Simulation summary

With Boltzmann equation in r2SCAN, we obtain for BaBS₃ in P1 a relative coherence contribution to the lattice thermal conductivity at 300 K (BTE, r2SCAN) of 26.27 %, a lattice thermal conductivity anisotropy κ_max/κ_min at 300 K (r2SCAN) of 1.65, a lattice thermal conductivity along the least conductive direction at 300 K (r2SCAN) of 0.44 W/mK, a mode-averaged phonon linewidth normalized by frequency at 300 K with the r2SCAN meta-GGA of 5.0 % and a direction-averaged lattice contribution to the thermal conductivity at 300 K from Boltzmann transport theory at the r2SCAN level of 0.59 W/mK.

Calculations on CuNiF₆ in R3̄ with Boltzmann equation in r2SCAN yield a relative coherence contribution to the lattice thermal conductivity at 300 K (BTE, r2SCAN) of 8.24 % and an average phonon linewidth-to-frequency ratio at 300 K from the Boltzmann transport equation with r2SCAN of 3.73 %.

Calculations on HfSnO₄ in Cmmm with Boltzmann equation in r2SCAN yield a relative coherence contribution to the lattice thermal conductivity at 300 K (BTE, r2SCAN) of 1.01 %, a lattice thermal conductivity anisotropy κ_max/κ_min at 300 K (r2SCAN) of 1.84, a lattice thermal conductivity along the least conductive direction at 300 K (r2SCAN) of 25.41 W/mK, a mode-averaged phonon linewidth normalized by frequency at 300 K with the r2SCAN meta-GGA of 1.0 % and a direction-averaged lattice contribution to the thermal conductivity at 300 K from Boltzmann transport theory at the r2SCAN level of 33.10 W/mK.

Calculations on MgGeTeO₆ in P3̄1c with Boltzmann equation in r2SCAN yield a relative coherence contribution to the lattice thermal conductivity at 300 K (BTE, r2SCAN) of 3.25 %, a κL,max/κL,min at 300 K (r2SCAN, BTE) of 2.31, a smallest eigenvalue of the κL tensor at 300 K (r2SCAN-BTE) of 6.31 W/mK, an average phonon linewidth-to-frequency ratio at 300 K from the Boltzmann transport equation with r2SCAN of 1.18 % and a lattice thermal conductivity (κxx + κyy + κzz)/3 at 300 K in r2SCAN of 11.8 W/mK.

With Boltzmann equation in r2SCAN, we obtain for Al6WO12 in R-3 a relative coherence contribution to the lattice thermal conductivity at 300 K (BTE, r2SCAN) of 15.99 %, a κL,max/κL,min at 300 K (r2SCAN, BTE) of 1.19, a smallest eigenvalue of the κL tensor at 300 K (r2SCAN-BTE) of 6.03 W/mK, an average phonon linewidth-to-frequency ratio at 300 K from the Boltzmann transport equation with r2SCAN of 2.32 % and a lattice thermal conductivity (κxx + κyy + κzz)/3 at 300 K in r2SCAN of 6.41 W/mK.

With Boltzmann equation in r2SCAN, we obtain for YAs₅O₁₄ in Pnma a relative coherence contribution to the lattice thermal conductivity at 300 K (BTE, r2SCAN) of 47.56 % and a mode-averaged phonon linewidth normalized by frequency at 300 K with the r2SCAN meta-GGA of 3.9 %.

With Boltzmann equation in r2SCAN, we obtain for rutile-type PdF2 in P42/mnm a relative coherence contribution to the lattice thermal conductivity at 300 K (BTE, r2SCAN) of 1.37 % and an average phonon linewidth-to-frequency ratio at 300 K from the Boltzmann transport equation with r2SCAN of 1.74 %.

With Boltzmann equation in r2SCAN+rVV10, we obtain for NdScBr3 in C2/m a relative coherence contribution to the lattice thermal conductivity at 300 K (BTE, r2SCAN) of 3.30 %, a κL,max/κL,min at 300 K (r2SCAN, BTE) of 7.53, a smallest eigenvalue of the κL tensor at 300 K (r2SCAN-BTE) of 0.68 W/mK, an average phonon linewidth-to-frequency ratio at 300 K from the Boltzmann transport equation with r2SCAN of 1.73 % and an isotropically averaged lattice contribution to the thermal conductivity at 300 K (vdW-corrected r2SCAN) of 2.85 W/mK.

With Boltzmann equation in r2SCAN+rVV10, we obtain for CaB₂C₂ in I4/mcm a relative coherence contribution to the lattice thermal conductivity at 300 K (BTE, r2SCAN) of 1.00 %, a κL,max/κL,min at 300 K (r2SCAN, BTE) of 2.99, a smallest eigenvalue of the κL tensor at 300 K (r2SCAN-BTE) of 15.59 W/mK, an average phonon linewidth-to-frequency ratio at 300 K from the Boltzmann transport equation with r2SCAN of 0.50 % and an isotropically averaged lattice contribution to the thermal conductivity at 300 K (vdW-corrected r2SCAN) of 36.3 W/mK.

Calculations on zinc blende calcium telluride with Boltzmann equation in r2SCAN+rVV10 yield a relative coherence contribution to the lattice thermal conductivity at 300 K (BTE, r2SCAN) of 1.80 %, a κL,max/κL,min at 300 K (r2SCAN, BTE) of 1.00, a smallest eigenvalue of the κL tensor at 300 K (r2SCAN-BTE) of 2.71 W/mK, an average phonon linewidth-to-frequency ratio at 300 K from the Boltzmann transport equation with r2SCAN of 2.14 % and an isotropically averaged lattice contribution to the thermal conductivity at 300 K (vdW-corrected r2SCAN) of 2.71 W/mK.

With Boltzmann equation in r2SCAN, we obtain for SrLaMgTaO6 in Pc a relative coherence contribution to the lattice thermal conductivity at 300 K (BTE, r2SCAN) of 13.70 %, a lattice thermal conductivity anisotropy κ_max/κ_min at 300 K (r2SCAN) of 1.19, a lattice thermal conductivity along the least conductive direction at 300 K (r2SCAN) of 3.15 W/mK, a mode-averaged phonon linewidth normalized by frequency at 300 K with the r2SCAN meta-GGA of 2.8 % and a direction-averaged lattice contribution to the thermal conductivity at 300 K from Boltzmann transport theory at the r2SCAN level of 3.50 W/mK.

Calculations on LiInS₂ (lithium thioindate) in Pna2₁ with Boltzmann equation in r2SCAN yield a relative coherence contribution to the lattice thermal conductivity at 300 K (BTE, r2SCAN) of 1.54 %, a κL,max/κL,min at 300 K (r2SCAN, BTE) of 1.22, a smallest eigenvalue of the κL tensor at 300 K (r2SCAN-BTE) of 5.95 W/mK, an average phonon linewidth-to-frequency ratio at 300 K from the Boltzmann transport equation with r2SCAN of 1.19 % and a direction-averaged lattice contribution to the thermal conductivity at 300 K from Boltzmann transport theory at the r2SCAN level of 6.43 W/mK. In the lab, LiInS2 (Pna21) shows a thermal conductivity of 0.076 W/(cm K).

Calculations on RuSi₂ in Cmce with Boltzmann equation in r2SCAN yield a relative coherence contribution to the lattice thermal conductivity at 300 K (BTE, r2SCAN) of 2.38 %, a κL,max/κL,min at 300 K (r2SCAN, BTE) of 1.14, a smallest eigenvalue of the κL tensor at 300 K (r2SCAN-BTE) of 18.79 W/mK, a mode-averaged phonon linewidth normalized by frequency at 300 K with the r2SCAN meta-GGA of 0.4 % and a lattice thermal conductivity (κxx + κyy + κzz)/3 at 300 K in r2SCAN of 19.93 W/mK.

With Boltzmann equation in r2SCAN, we obtain for In₂SnTe in I4̄2d a relative coherence contribution to the lattice thermal conductivity at 300 K (BTE, r2SCAN) of 2.15 % and a mode-averaged phonon linewidth normalized by frequency at 300 K with the r2SCAN meta-GGA of 1.9 %.

With Boltzmann equation in r2SCAN, we obtain for BaPdS₂ in Cmcm a relative coherence contribution to the lattice thermal conductivity at 300 K (BTE, r2SCAN) of 6.84 %, a κL,max/κL,min at 300 K (r2SCAN, BTE) of 1.84, a smallest eigenvalue of the κL tensor at 300 K (r2SCAN-BTE) of 1.26 W/mK, an average phonon linewidth-to-frequency ratio at 300 K from the Boltzmann transport equation with r2SCAN of 3.05 % and a lattice thermal conductivity (κxx + κyy + κzz)/3 at 300 K in r2SCAN of 1.6 W/mK.

With Boltzmann equation in r2SCAN+rVV10, we obtain for Ge₃Te₄ in R3̄m a relative coherence contribution to the lattice thermal conductivity at 300 K (BTE, r2SCAN) of 9.00 % and an average phonon linewidth-to-frequency ratio at 300 K from the Boltzmann transport equation with r2SCAN of 2.60 %.

Calculations on CsK2Ag3As2 in R-3m with Boltzmann equation in r2SCAN+rVV10 yield a relative coherence contribution to the lattice thermal conductivity at 300 K (BTE, r2SCAN) of 6.66 %, a κL,max/κL,min at 300 K (r2SCAN, BTE) of 1.02, a smallest eigenvalue of the κL tensor at 300 K (r2SCAN-BTE) of 1.13 W/mK, an average phonon linewidth-to-frequency ratio at 300 K from the Boltzmann transport equation with r2SCAN of 2.58 % and a direction-averaged lattice contribution to the thermal conductivity at 300 K from Boltzmann transport theory at the r2SCAN level of 1.14 W/mK.

Calculations on Mg₂In₂Se₅ in P3̄m1 with Boltzmann equation in r2SCAN+rVV10 yield a relative coherence contribution to the lattice thermal conductivity at 300 K (BTE, r2SCAN) of 4.00 %, a smallest eigenvalue of the κL tensor at 300 K (r2SCAN-BTE) of 0.93 W/mK and an average phonon linewidth-to-frequency ratio at 300 K from the Boltzmann transport equation with r2SCAN of 3.50 %.

With Boltzmann equation in r2SCAN+rVV10, we obtain for ZnSnSbP in Cc a relative coherence contribution to the lattice thermal conductivity at 300 K (BTE, r2SCAN) of 0.00 %, a κL,max/κL,min at 300 K (r2SCAN, BTE) of 1.04, a smallest eigenvalue of the κL tensor at 300 K (r2SCAN-BTE) of 13.20 W/mK, an average phonon linewidth-to-frequency ratio at 300 K from the Boltzmann transport equation with r2SCAN of 0.50 % and an isotropically averaged lattice contribution to the thermal conductivity at 300 K (vdW-corrected r2SCAN) of 13.4 W/mK.

Calculations on ZrMoN₂ in Pnma with Boltzmann equation in r2SCAN yield a relative coherence contribution to the lattice thermal conductivity at 300 K (BTE, r2SCAN) of 2.00 % and an average phonon linewidth-to-frequency ratio at 300 K from the Boltzmann transport equation with r2SCAN of 0.80 %.

With Boltzmann equation in r2SCAN, we obtain for wolframite-type scandium tantalate a relative coherence contribution to the lattice thermal conductivity at 300 K (BTE, r2SCAN) of 4.09 %, a κL,max/κL,min at 300 K (r2SCAN, BTE) of 1.77, a smallest eigenvalue of the κL tensor at 300 K (r2SCAN-BTE) of 6.74 W/mK, an average phonon linewidth-to-frequency ratio at 300 K from the Boltzmann transport equation with r2SCAN of 1.58 % and a lattice thermal conductivity (κxx + κyy + κzz)/3 at 300 K in r2SCAN of 9.44 W/mK.

Calculations on Y2HgO4 in C2/m with Boltzmann equation in r2SCAN yield a relative coherence contribution to the lattice thermal conductivity at 300 K (BTE, r2SCAN) of 7.01 %, a κL,max/κL,min at 300 K (r2SCAN, BTE) of 1.40, a smallest eigenvalue of the κL tensor at 300 K (r2SCAN-BTE) of 3.86 W/mK, an average phonon linewidth-to-frequency ratio at 300 K from the Boltzmann transport equation with r2SCAN of 2.23 % and a lattice thermal conductivity (κxx + κyy + κzz)/3 at 300 K in r2SCAN of 4.79 W/mK.

Calculations on TiGe₂O₆ in C2/c with Boltzmann equation in r2SCAN yield a relative coherence contribution to the lattice thermal conductivity at 300 K (BTE, r2SCAN) of 13.75 %, a κL,max/κL,min at 300 K (r2SCAN, BTE) of 1.96, a smallest eigenvalue of the κL tensor at 300 K (r2SCAN-BTE) of 2.48 W/mK, an average phonon linewidth-to-frequency ratio at 300 K from the Boltzmann transport equation with r2SCAN of 2.74 % and a direction-averaged lattice contribution to the thermal conductivity at 300 K from Boltzmann transport theory at the r2SCAN level of 3.36 W/mK.

With Boltzmann equation in r2SCAN, we obtain for ordered InSb₀.₇₅P₀.₂₅ in Pmm2 a relative coherence contribution to the lattice thermal conductivity at 300 K (BTE, r2SCAN) of 0.53 % and an average phonon linewidth-to-frequency ratio at 300 K from the Boltzmann transport equation with r2SCAN of 0.97 %.

Calculations on Ca₅Sn₂As₆ in Pbam with Boltzmann equation in r2SCAN+rVV10 yield a relative coherence contribution to the lattice thermal conductivity at 300 K (BTE, r2SCAN) of 16.32 %, a κL,max/κL,min at 300 K (r2SCAN, BTE) of 2.56, a smallest eigenvalue of the κL tensor at 300 K (r2SCAN-BTE) of 0.81 W/mK, an average phonon linewidth-to-frequency ratio at 300 K from the Boltzmann transport equation with r2SCAN of 2.56 % and an isotropically averaged lattice contribution to the thermal conductivity at 300 K (vdW-corrected r2SCAN) of 1.3 W/mK.

Calculations on PbLa2Te4 in C2/m with Boltzmann equation in r2SCAN+rVV10 yield a relative coherence contribution to the lattice thermal conductivity at 300 K (BTE, r2SCAN) of 10.14 %, a κL,max/κL,min at 300 K (r2SCAN, BTE) of 1.73, a smallest eigenvalue of the κL tensor at 300 K (r2SCAN-BTE) of 0.70 W/mK, an average phonon linewidth-to-frequency ratio at 300 K from the Boltzmann transport equation with r2SCAN of 3.52 % and a direction-averaged lattice contribution to the thermal conductivity at 300 K from Boltzmann transport theory at the r2SCAN level of 0.95 W/mK.

With Boltzmann equation in r2SCAN, we obtain for SrCaGe in Pnma a relative coherence contribution to the lattice thermal conductivity at 300 K (BTE, r2SCAN) of 7.61 %, a κL,max/κL,min at 300 K (r2SCAN, BTE) of 1.11, a smallest eigenvalue of the κL tensor at 300 K (r2SCAN-BTE) of 1.71 W/mK, an average phonon linewidth-to-frequency ratio at 300 K from the Boltzmann transport equation with r2SCAN of 1.53 % and a lattice thermal conductivity (κxx + κyy + κzz)/3 at 300 K in r2SCAN of 1.8 W/mK.

Calculations on ZnGeAsP in I2₁2₁2₁ with Boltzmann equation in r2SCAN yield a relative coherence contribution to the lattice thermal conductivity at 300 K (BTE, r2SCAN) of 0.43 %, a κL,max/κL,min at 300 K (r2SCAN, BTE) of 1.05, a smallest eigenvalue of the κL tensor at 300 K (r2SCAN-BTE) of 22.04 W/mK, an average phonon linewidth-to-frequency ratio at 300 K from the Boltzmann transport equation with r2SCAN of 0.74 % and a direction-averaged lattice contribution to the thermal conductivity at 300 K from Boltzmann transport theory at the r2SCAN level of 22.50 W/mK.

With Boltzmann equation in r2SCAN, we obtain for LaAgO₂ in R3̄m a relative coherence contribution to the lattice thermal conductivity at 300 K (BTE, r2SCAN) of 1.37 %, a κL,max/κL,min at 300 K (r2SCAN, BTE) of 1.20, a smallest eigenvalue of the κL tensor at 300 K (r2SCAN-BTE) of 7.70 W/mK, a mode-averaged phonon linewidth normalized by frequency at 300 K with the r2SCAN meta-GGA of 2.7 % and a lattice thermal conductivity (κxx + κyy + κzz)/3 at 300 K in r2SCAN of 8.21 W/mK.

Calculations on SrW₄O₁₂ in Im3̄m with Boltzmann equation in r2SCAN yield a relative coherence contribution to the lattice thermal conductivity at 300 K (BTE, r2SCAN) of 5.06 % and an average phonon linewidth-to-frequency ratio at 300 K from the Boltzmann transport equation with r2SCAN of 1.37 %.

With Boltzmann equation in r2SCAN, we obtain for AgHgS in C2/m a relative coherence contribution to the lattice thermal conductivity at 300 K (BTE, r2SCAN) of 15.16 %, a κL,max/κL,min at 300 K (r2SCAN, BTE) of 2.98, a smallest eigenvalue of the κL tensor at 300 K (r2SCAN-BTE) of 0.42 W/mK, an average phonon linewidth-to-frequency ratio at 300 K from the Boltzmann transport equation with r2SCAN of 6.05 % and a lattice thermal conductivity (κxx + κyy + κzz)/3 at 300 K in r2SCAN of 0.736 W/mK.

With Boltzmann equation in r2SCAN+rVV10, we obtain for La₃AsS₆ in Cmc2₁ a relative coherence contribution to the lattice thermal conductivity at 300 K (BTE, r2SCAN) of 15.24 %, a κL,max/κL,min at 300 K (r2SCAN, BTE) of 1.06, a smallest eigenvalue of the κL tensor at 300 K (r2SCAN-BTE) of 1.27 W/mK, an average phonon linewidth-to-frequency ratio at 300 K from the Boltzmann transport equation with r2SCAN of 2.84 % and an isotropically averaged lattice contribution to the thermal conductivity at 300 K (vdW-corrected r2SCAN) of 1.31 W/mK.